DFT results

| Compound | System | Functional | Remark | Result |
|---|---|---|---|---|
| amorphous HfO2 with 6.7 OH/nm² | reaction SiH3Cl → SiH3* + Cl*, 1.19 nm² supercell | optB88-vdW//r²SCAN+rVV10 | r2SCAN+rVV10 missed its lab check on barriers; a lower path may exist; an adduct forms first, over the path's highest saddle; one patch of a glass that a learned potential made | energy barrier with respect to the adsorbed state 0.04 eV; transition-state energy (relative to the separated reactants, after an earlier step) -0.54 eV; transition-state energy of an earlier step on adsorption (relative to the separated reactants) -0.37 eV |
| bare TiN(100) | Mo(CO)6 adsorbed on a full inhibitor layer of trichloro(propyl)silane (bound by Si(nPr)Cl3 → SiC3H7Cl2* + Cl*; 1.7 per nm²), less one molecule per cell,, 1.78 nm² cell, gas at 10 Pa | transition-state theory on optB88-vdW//r²SCAN+rVV10 | not checked against measurements; its electronic state is in doubt; with estimated vibrations | log10 of the equilibrium fractional coverage of the molecular (non-dissociated) precursor state at 250 °C, ignoring its reactions -1.8 |